Calculated properties

Nb₂VTe₄ (niobium vanadium telluride) (space group C2/m) by DFT (r2SCAN) → resistivity–mean free path product along the worst axis 107 ×10⁻¹⁶ Ω m²